At the ωB97M-V//r2SCAN+rVV10 with a CCSD(T) cluster correction level, the reaction O-SiH2I* + H2O + H2O → O-SiH2(OH)* + HI + H2O (co-reactant's ligand exchange; following O-H* + SiH2I2 → O-SiH2I* + HI; the grafted Si is bonded to one O of the surface) on alpha-cristobalite SiO2 (101) surface, single silanol coverage 4.9 /nm² (1.63 nm² cell) (remark: r2SCAN+rVV10 missed its lab check on barriers; a higher saddle may lie on the way) shows a ΔE‡ (largest minimum-to-saddle-point energy rise) of 0.78 eV.
At the rev-vdW-DF2//r2SCAN+rVV10 level, the etch step (*N)2SiF2 + HF(g) + HF(g) → (*N)SiF3 + *NH + HF(g) (HF breaking the Si-N back bond, with a second HF as the proton's relay; once the site has reacted with 1 HF) on β-Si3N4(10-10) with 4.5 NH2 and 4.5 NH per nm² (1.32 nm² cell) (remark: r2SCAN+rVV10 missed its lab check on barriers; a higher saddle may lie on the way; a proton is already shared or passed in the adsorbed state) shows a reaction barrier measured from the adsorbed initial state of 2.02 eV.
According to HSE06-D3(BJ)//r2SCAN+rVV10, the etch step (*Ge)GeHCl2 + HF(g) + H2O(g) → *GeH + GeHCl2F(g) + H2O(g) (HF breaking the last Ge-Ge back bond, with H2O as the proton's relay) on hydrogen-terminated germanium (111) with one Ge-H bond per top-layer atom (1.25 nm² cell) (remark: r2SCAN+rVV10 missed its lab check on barriers; a lower path may exist) has a reaction barrier measured from the adsorbed initial state of 2.19 eV, a transition-state energy relative to the separated reactants of 1.40 eV, an energy barrier for the back reaction from the adsorbed product complex of 1.46 eV and an effective barrier (largest energy rise from an earlier to a later state along the pathway, including desorption) of 2.19 eV.
At the r2SCAN+rVV10 level, the reaction O-ZnCl* + H2O → O-Zn(OH)* + HCl (co-reactant's ligand exchange; following O-H* + ZnCl2 → O-ZnCl* + HCl; the grafted Zn is bonded to one O and one OH of the surface) on hydroxylated wurtzite ZnO(0001) facet with bridging OH groups at a density of 5.6 per square nanometre (1.08 nm² cell) (remark: this method missed its lab check on barriers; a higher saddle may lie on the way; a lower path may exist; other bonds change too; the barrier may be largely the molecule's release from another site; the polar slab has an unscreened field; the products lie above the transition state; the reference surface relaxed to a lower form; the saddle covers only part of the step; the surface rearranged as it relaxed) shows a ΔE‡ relative to the adsorbed reactants of 0.98 eV, a transition-state energy relative to the separated reactants of -0.57 eV and an effective barrier with desorption included (largest climb from any state to a later one along the reaction path) of 2.50 eV.
According to RPBE//r2SCAN+rVV10, the ligand transfer F* + AlCl(CH3)2 → CH3* + AlFCl(CH3), which hands CH3 to the added Zn atom (originally bonded to 5 F) on ZnF2(110) with a single extra ZnF2 formula unit (1.65 nm² cell) (remark: r2SCAN+rVV10 missed its lab check on barriers; a higher saddle may lie on the way; a surface atom is also pulled from its site) has a reaction barrier with respect to the adsorbed reactant of 0.20 eV, a transition-state energy relative to the separated reactants of -0.91 eV and an energy barrier of the back reaction from the adsorbed products of 0.97 eV.
At the r2SCAN+rVV10 level, the etch step (*Ge)(*Si)SiCl2 + HCl(g) → (*Ge)SiCl3 + *SiH (HCl breaking the Si-Si back bond; once the site has reacted with 1 HCl) on dimerized Si0.5Ge0.5(100)-(2×1) with all dimer atoms singly capped by chlorine (1.22 nm² cell) (remark: this method missed its lab check on barriers; includes the strain of a crowded layer; one random arrangement of the alloy; other bonds change too) shows a reaction barrier measured from the adsorbed initial state of 1.67 eV, a transition-state energy relative to the separated reactants of 1.49 eV, a reverse activation energy of 2.28 eV and an overall forward barrier (maximum energy rise between any two states in reaction order) of 1.67 eV.
At the r2SCAN+rVV10 level, the etch step *ZrBr + HBr(g) → *ZrBr-Br + H (on 1 O), where Br is shared with Zr (HBr splitting its H-Br bond; once the site has reacted with 1 HBr) on bare monoclinic ZrO2(-111) (1.33 nm² cell) (remark: not checked against measurements; a barrierless path may exist; a higher saddle may lie on the way; the saddle covers only a later part of the step) shows an activation energy barrier, intermediate as reference of 0.32 eV and a transition-state energy relative to the separated reactants of -0.43 eV.
At the r2SCAN+rVV10 level, the reaction GaCl3(g) → GaCl2* + Cl* (dissociative adsorption; GaCl2 goes to the As atom and Cl to the In atom) at a threefold atom at the trench's edge and the dimer atom that it bears (bare In and bare As) on clean InAs(001) with the β2(2×4) reconstruction (2.96 nm² cell) (remark: this method missed its lab check on barriers; a lower path may exist) shows an activation energy with respect to the adsorbed reactant of 0.63 eV, a transition-state energy relative to the separated reactants of -1.13 eV and a reverse activation energy of 0.03 eV.
At the r2SCAN+rVV10 level, the reaction NH2* + HCOOH → O2CH* + NH3 (surface group's replacement) on GaN(10-10), with one NH2 on each top Ga and one H on each top N (0.99 nm² cell) (remark: not checked against measurements; a barrierless path may exist; a higher saddle may lie on the way; the saddle covers only a later part of the step) shows an E_a from the initial state of the path of 0.89 eV and a transition-state energy relative to the separated reactants of -0.45 eV.
At the HSE06-D3(BJ)//r2SCAN+rVV10 level, the etch step (*Si)2SiBr2 + Br2(g) → (*Si)SiBr3 + *SiBr (Br2 breaking the Si-Si back bond; once the site has reacted with 1 Br2) on Si(100)(2×1)-Br, one Br atop each dimer atom (1.18 nm² cell) (remark: r2SCAN+rVV10 missed its lab check on barriers; a higher saddle may lie on the way; a lower path may exist; includes the strain of a crowded layer; one ligand starts as a bridge to another atom; other bonds change too; the saddle covers only a later part of the step) shows a reaction barrier with respect to the adsorbed reactant of 1.36 eV, a transition-state energy relative to the separated reactants of 1.00 eV and a largest cumulative energy rise between any state and a later one on the reaction pathway of 1.36 eV.
At the HSE06-D3(BJ)//r2SCAN+rVV10 level, the reaction CBr4(g) → CBr3* + Br* (dissociative adsorption) at two atoms of one trimer (bare As and bare As) on clean GaAs(111)B-2×2 (1.66 nm² cell) (remark: r2SCAN+rVV10 missed its lab check on barriers; a structure isn't fully relaxed; the path was followed in a higher electronic state) shows a ΔE‡ (largest minimum-to-saddle-point energy rise) of 1.56 eV, a transition-state energy relative to the separated reactants of 0.81 eV, a barrier of the reverse reaction, largest rise from a local minimum to a saddle point of 2.10 eV and a max(E_j − E_i) over all states i and later states j of the reaction path of 1.56 eV.
At the rev-vdW-DF2//r2SCAN+rVV10 level, the etch step *OH + *OH → *O + H2O(g) (H2O forming from OH and a neighbouring OH; once the site has reacted with 2 HBr) on clean (111) face of Y2O3 in the bixbyite structure (1.94 nm² cell) (remark: not checked against measurements; the initial surface may have a lower form; the saddle may be that of another motion) shows an activation energy of 2.06 eV and an energy barrier for the back reaction from the adsorbed product complex of 0.08 eV.